Computed values

[r2SCAN+U shifted to the HSE06 gap] VP4O12 (space group P2_1): refractive index extrapolated to infinite wavelength = 1.64, optical permittivity ε_opt = 2.70, index of refraction at 589 nm = 1.68, optical birefringence (λ → ∞) = 0.129, birefringence (λ = 589 nm) = 0.159, Abbe number Vd = 22
[DFT (r2SCAN)] Ga3CuIr (space group C2/m): real relative permittivity (n² − k²) at 633 nm = 4.1, ε2 at 633 nm = 19
[r2SCAN+rVV10] C16H12O11U (space group P-1): average U Bader charge = 3.11 e, average H Bader charge = 0.29 e, average C Bader charge = 0.40 e, average O Bader charge = -1.19 e
[r2SCAN+rVV10] BiAgCeS4 (space group Imma): cell volume per atom = 26.0 Å3/atom
[DFT (r2SCAN)] Bi2Pd9La (space group P4/mmm): principal component of the electric field gradient at the lanthanum site = 1.92 ×10²¹ V/m², EFG asymmetry parameter η at the La site = 0.00, La NQCC (absolute value) = 9.58 MHz, max. NQR freq. (La) = 2.05 MHz, principal component of the electric field gradient at the bismuth site = 4.00 ×10²¹ V/m², EFG asymmetry parameter η at the Bi site = 0.00
[r2SCAN+rVV10 shifted to the HSE06 gap] RbSb4F13 (space group I4/m): direct absorption edge (α = 1 μm⁻¹) = 6.20 eV, computed onset–gap separation (E_onset − E_gap) = 0.11 eV, direct absorption edge (α = 10 μm⁻¹) = 6.48 eV, direct contribution to the absorption coefficient at 589 nm = 0.00 per μm, limiting efficiency of a 0.5-micrometre-thick solar cell based on the direct absorption spectrum = 0.0 %
[DFT (r2SCAN)] PuKO3Cl (space group P2_1/m): b-axis hole mass mh,b = 5.8 m₀
[DFT (r2SCAN)] K3PuO4(OH)2·2H2O (space group P2_1/c): single-crystal elastic constant C44 = 10.0 GPa, single-crystal elastic constant C55 = 20.1 GPa, single-crystal elastic constant C66 = 11.3 GPa, single-crystal elastic constant C15 = -2.8 GPa, single-crystal elastic constant C25 = -0.7 GPa, single-crystal elastic constant C35 = 4.0 GPa
[r2SCAN+U] wesselsite (strontium copper tetrasilicate): principal component of the electric field gradient at the strontium site = -0.43 ×10²¹ V/m², EFG asymmetry parameter η at the Sr site = 0.00, Sr NQCC (absolute value) = 3.19 MHz, max. NQR freq. (Sr) = 0.531 MHz, principal component of the electric field gradient at the copper site = -8.05 ×10²¹ V/m², EFG asymmetry parameter η at the Cu site = 0.00
[DFT (r2SCAN)] Sc6AlTe2 (space group P-62m): incompressibility = 72 GPa
[DFT (r2SCAN)] PdPt2Zn3 (space group P4/mmm): cell volume per atom = 14.1 Å3/atom
[DFT (r2SCAN)] NbTi2B6 (space group P6/mmm): Bader volume averaged over Ti sites = 8.4 Å³, Bader volume averaged over Nb sites = 11.3 Å³, Bader volume averaged over B sites = 8.5 Å³